[rev-vdW-DF2] fluorite-type scandium dihydride in Fm-3m (remark: not checked against measurements): Gibbs free energy of formation at 200 °C from solid Sc and H₂ gas at 1 bar (harmonic approximation) = -0.481 eV atom⁻¹, Gibbs free energy of formation at 300 °C from solid Sc and H₂ gas at 1 bar (harmonic approximation) = -0.431 eV atom⁻¹, Gibbs free energy of formation at 400 °C from solid Sc and H₂ gas at 1 bar (harmonic approximation) = -0.382 eV atom⁻¹
[rev-vdW-DF2] alpha-molybdenum(II) chloride (remark: not checked against measurements): Gibbs free energy of formation at 200 °C from solid Mo and Cl₂ gas at 1 bar (harmonic approximation) = -0.796 eV atom⁻¹, Gibbs free energy of formation at 300 °C from solid Mo and Cl₂ gas at 1 bar (harmonic approximation) = -0.741 eV atom⁻¹, Gibbs free energy of formation at 400 °C from solid Mo and Cl₂ gas at 1 bar (harmonic approximation) = -0.687 eV atom⁻¹
[optB88-vdW//rev-vdW-DF2] WAl5 in P6322 (remark: not checked against measurements): Gf at 200 °C (harmonic phonon calculation) = -0.135 eV atom⁻¹, Gf at 300 °C (harmonic phonon calculation) = -0.130 eV atom⁻¹, Gf at 400 °C (harmonic phonon calculation) = -0.126 eV atom⁻¹
[optB88-vdW//rev-vdW-DF2] ε-tantalum mononitride in P-62m (remark: not checked against measurements): Gibbs free energy of formation at 200 °C from solid Ta and N₂ gas at 1 bar (harmonic approximation) = -1.082 eV atom⁻¹, Gibbs free energy of formation at 300 °C from solid Ta and N₂ gas at 1 bar (harmonic approximation) = -1.031 eV atom⁻¹, Gibbs free energy of formation at 400 °C from solid Ta and N₂ gas at 1 bar (harmonic approximation) = -0.980 eV atom⁻¹